Computed values

| crystal | space group | functional | B0 [GPa] | measured |
|---|---|---|---|---|
| ZrCo2Ni4 | I4/mmm, no. 139 | EAM (force field) | 164 | - |
| CaCu3Si2Ge2O12 | C2/m, no. 12 | HSE06 hybrid DFT | 257 | - |
| Fe4Ir7Ni | P-3m1 | DFT (PBEsol) | 283 | - |
| B1 KCl | - | DFT (PBEsol) | 19 | bulk modulus = 18.1 GPa (adiabatic) |
| Sr2Li2CuAgO4 | C2, no. 5 | SevenNet-0 (machine-learned potential) | 58 | - |
| BaMgPt2Al | I-4m2 | DFT (PBEsol) | 83 | - |
| YCsSe2 | R-3m, no. 166 | DFT (PBEsol) | 39 | - |
| Sc5Sb3S | P63/mcm, no. 193 | DFT (PBEsol) | 88 | - |
| NaIn2BiI6 | R3, no. 146 | HISS | 12 | - |
| Sr5CaSe6 | P-62m, no. 189 | MACE-MPA-0 (machine-learned potential) | 40 | - |
| Sr6Si2SO | C2/m, no. 12 | r2SCAN meta-GGA | 41 | - |
| AgRh3Pt5 | Fmm2, no. 42 | r2SCAN meta-GGA | 247 | - |
| Li4Ba2SrCaBi4 | C2/m, no. 12 | DFT-LDA | 36 | - |
| Cd2Hg2ZnS5 | Cm | Stillinger-Weber (force field) | 66 | - |
| Ag5Sn | R32, no. 155 | DFT (PBEsol) | 108 | - |
| Ba2CuAsO | P21/m, no. 11 | r2SCAN meta-GGA | 54 | - |